DFT results

When a Si atom (in C2H8NSi; bonded to 2 H and N, and to Co of the surface) of reacted SiH3(NMe2) (split into C2H8NSi (on Co and Si) and H (on Co and Si)) on bare CoSi2(111), ending in a Si-Co-Si trilayer (coverage 0.91 per nm²) is calculated with RPBE ΔSCF on r²SCAN+rVV10 geometries (remark: its lab check passed, but had no case like this; other products may be lower), the Si 2p3/2 binding energy (referenced to the Fermi level, calibrated to one measured line) is 100.20 eV and the ΔE_B(Si 2p3/2) relative to the substrate line is 0.71 eV.
When a Si atom (in C4H11O3Si; bonded to 3 O, and to O of the surface) of the adsorbed product of the step O-Si(OEt)3* + H2O → O-Si(OH)(OEt)2* + EtOH (earlier: Si(OEt)4 binds at O-H and loses OEt as EtOH) on α-cristobalite SiO2(101) surface with 4.9 single silanol groups per nm² (surface concentration Γ = 0.61 nm⁻²) is calculated with r²SCAN ΔSCF on r²SCAN+rVV10 geometries (remark: its lab check passed, but had no case like this; the product may have lower forms), the Si 2p3/2 core-electron binding energy (CEBE) from the adsorbate-free substrate's vacuum level on a scale anchored to one measured line is 108.44 eV, the ΔE_B(Si 2p3/2) relative to the substrate line is -0.20 eV, the Si 2p3/2 XPS shift due to initial-state effects, measured from the substrate's own peak is -0.29 eV and the ΔBE_final(Si 2p3/2) vs. substrate peak is 0.09 eV.
When a surface Si atom (bonded to Cl and 2 Si, and to O of the adsorbate; 1.9 Å below the adsorbate-free surface's top heavy atom; one of 2 alike) beside reacted H2O2 (split into H2O (with no bond to the surface) and O (on Si)) on 2×1-reconstructed Si(100) slab with both atoms of every dimer singly Cl-terminated (surface concentration Γ = 0.85 nm⁻²) is calculated with PBEsol ΔSCF on r²SCAN+rVV10 geometries (remark: other products may be lower), the Si 2p3/2 core-electron binding energy (CEBE) from the adsorbate-free substrate's vacuum level on a scale anchored to one measured line is 106.50 eV and the ΔE_B(Si 2p3/2) relative to the substrate line is 1.49 eV.